monoclinic K₂AsBr₅ (C2), cell parameters taken from K₂SbBr₅
functional: LDA
calculated lowest direct bandgap: 2.262 eV

tetragonal Ca₄BiSe₂I (I4/mmm), cell parameters taken from Ca₄BiTe₂I
functional: LDA (VWN)
calculated electronic band gap: 1.25 eV

trigonal Ta₂NbSiC₄ (P3m1)
functional: OFR2
V/N: 13.2 Å3/atom

Ti3Ta3C4Si2 (P3m1)
functional: HSE06
remark: doubtful: it includes the strain energy of another functional's geometry
formation energy per atom: -0.85 eV/atom

trigonal Cd₃Hg₂Zn₃S₈ (P3m1), at p = 3 GPa
functional: RS-DDH
calculated electronic band gap: 1.79 eV

orthorhombic La₂Ag₂ZnHgGa₄ (C222)
functional: PBEsol+SOC
density of states N(E) averaged over approximately EF ± 0.2 eV: 0.377 states/eV per atom

hexagonal AlB₂N₃ (P6₃mc), at p = 4 GPa
functional: WC
calculated lowest direct bandgap: 5.083 eV

orthorhombic Na₂HgSiS₂Se₂ (Fmm2)
functional: PBEsol
formation energy per atom: -0.70 eV/atom

tetragonal ScRh₂PtB (P4/mmm)
functional: HSE06
elastic tensor component C33: 433.7 GPa
elastic tensor component C44: 68.77 GPa
isotropic Poisson ratio (VRH): 0.306
polycrystalline longitudinal elastic wave velocity vl: 5.647 km s⁻¹
transverse wave speed cT in a polycrystalline solid: 2.984 km s⁻¹
Debye temperature derived from elastic moduli: 412.8 K

rhombohedral Ir₄As₄TeSe₃ (R3)
functional: vdW-DF2
mh* (harmonic average over directions): 0.612 m_e
formation energy referenced to the P213 phases of IrAsTe and IrAsSe: 14.98 meV atom⁻¹

monoclinic Rb₂CaCd₂Te₄ (C2/m)
functional: PBEsol
average electron effective mass: 0.19 m_e

tetragonal Ti₂Ni (I4/mmm), +1.2% biaxial strain parallel to (001)
functional: PBEsol
lowest zone-center optical phonon frequency (negative if imaginary): 175.7 1/cm